At the r²SCAN on r²SCAN+rVV10 geometries level, a surface Ir atom (bonded to 9 Ir, and to C and Al of the adsorbate; 1.1 Å below the adsorbate-free surface's top heavy atom) beside reacted AlMe2Cl (split into CH3AlCl (on Ir and O) and CH3 (on O)) on p(2×2)-O/Ir(111) (0.25 ML, fcc hollow) (coverage 0.98 per nm²) (remark: other products may be lower) shows a ground-state partial charge on Ir from Bader analysis of -0.12 e and a net Bader charge of the core-ionized iridium atom, core-hole charge included of -0.25 e.